DFT results

Q: What does transition-state theory on rev-vdW-DF2//r2SCAN+rVV10 (no better than guessing on published processes) give for the initial uptake of tetrakis(dimethylamido)zirconium after the inhibitor (dimethylamino)trimethylsilane (100 Pa; a full layer wherever it stays) on bare W(110) vs. a-SiO2 (4.1 OH/nm²) (p_precursor = 10 Pa) (remark: this method missed its lab check on sticking probabilities; first steps on ideal surfaces, not a film's selectivity; one patch of a glass that a learned potential made; the slab has a lower form; this approach missed its lab check on selectivity; uptake on SiO2 may be too high; uptake on W(110) may be too high)?
A: The log10 of the W(110)/SiO2 uptake rate ratio at 150 °C is 8.4 and the log10 of the W(110)/SiO2 uptake rate ratio at 250 °C is 6.6.